Calculated properties

With rev-vdW-DF2, we obtain for the band of the bend of OH bonded to Si (mixed with the torsion of OH bonded to Si; the lower in wavenumber of 2 such; one mode per cell) at the reacting site after the step O-HfI3* + NH3 → O-HfI2(NH2)* + HI (earlier: HfI4 binds at O-H and loses I as HI) on SiO$_2$(101) (α-cristobalite, 4.9 single silanols/nm²) (A$_{cell}$ = 1.6 nm²) (remark: not checked against measurements; the product may have lower forms) an IR intensity per cell with the field normal to the surface of 82 km/mol.